Simulation summary

tetragonal ordered YGa0.2Al0.8 (space group P4/mmm), (110) slab, film thickness 10.1 Å
functional: MACE-MPA-0 (machine-learned potential)
surface energy: 1.13 J/m2

tetragonal PtIr3 (space group P4/mmm), (110) slab, film thickness 3.8 Å
functional: r2SCAN+SOC
density of states within about 0.2 eV of the Fermi level: 1.649 states/eV per atom

tetragonal WBaO4, Mg replacing W (MgW), with 12.5% magnesium
functional: PBEsol
net spin moment of the cell: 4 μB
largest spin moment on one atom: 0.780 μB

Fr2KAlCl6 (space group Fm-3m), (110) surface, 15.0 Å film
functional: HSE06
computed smallest direct gap: 5.252 eV

hexagonal SnInCu6 (space group P-6m2), (11-20) slab, film thickness 10.9 Å
functional: HSE06
computed band gap: 0.00 eV

trigonal TiLiCsF6 (space group P312), (11-20) slab, film thickness 10.6 Å
functional: PBEsol
surface energy: 0.48 J/m2

K3NiO2 (space group P42/mnm), (100) surface, 12.0 Å film
functional: PET-OMat-S (machine-learned potential)
surface energy: 0.44 J/m2

BiSb5Se2Te7 (space group P3m1), P substituting for Se (3-fold site), 1 in 6
functional: SevenNet-l3i5+D3(BJ) (machine-learned potential)
substitution energy: 0.69 eV

SrSnF6 (space group Fm-3m), (001) surface, 13.1 Å film
functional: r2SCAN+D3(BJ)
surface energy: 0.35 J/m2

tetragonal BiSbO4 (space group I4_1/a)
functional: TPSS
remark: doubtful: it includes the strain energy of another functional's geometry
formation energy: -1.33 eV/atom

InGaSTe (space group P-3m1), sheet, 3 layers
functional: HSE06+D3
computed band gap: 0.62 eV

monoclinic TaInBaO5 (space group C2/c), neutral In on the Ta site (InTa), supercell of 32 atoms
functional: PBEsol
net spin moment of the cell: 2 μB
largest spin moment on one atom: 0.356 μB

AlB2-type YSi2, Sn replacing Y (SnY), 1 out of 8
functional: r2SCAN
density of states within about 0.4 eV of the Fermi level: 0.481 states/eV per atom

monoclinic In3Ag8 (space group C2/m)
functional: PET-OMAD-S (machine-learned potential)
volume: 17.9 Å³/atom

tetragonal NiCuYBaO5 (space group P4mm), Fe replacing Cu (FeCu), 1 out of 4
functional: PBEsol
remark: doubtful
density of states within about 0.4 eV of the Fermi level: 0.367 states/eV per atom
spin polarisation near the Fermi level: 7.05 %
net spin moment of the cell: 5.135 μB
largest spin moment on one atom: 2.693 μB

monoclinic AlZnMg3 (space group C2/m), (100) slab, film thickness 10.4 Å
functional: HSE06
computed band gap: 0.00 eV